First-principles data

| Formula | Space group | Functional | Remark | ΔE_mix vs. Pm-3m CeRh3B and Pm-3m CePt3B [meV per atom] |
|---|---|---|---|---|
| Ce2PtRh5B2 | I4/mmm | DFT-r2SCAN | doubtful: it includes the strain energy of another functional's geometry | -4.431 |